Simulation summary

With DFT (PBEsol), we obtain for LaRhGe (I41md, #109) (remark: doubtful) a resistivity from phonons at 300 K (in the basal plane) of 267.5 μΩ cm, a resistivity from phonons at 300 K (along c) of 172.8 μΩ cm, an electron-phonon coupling constant λ of 1.971 and an electrons' mean free path at 300 K of 1.711 nm.